Compound & Space group & System & Theory & Chemical isomer shift of europium with respect to EuF3 [mm/s] & Europium nuclear quadrupole coupling e²Qq [mm/s] & Main component Vzz of the EFG tensor at Eu [×10²¹ V/m²] & EFG asymmetry (Eu) \\
\hline
hexagonal CuEuSb & P6_3/mmc & 151Eu Mössbauer resonance & r2SCAN & -10.8 & -1.79 & -1.42 & 0.00 \\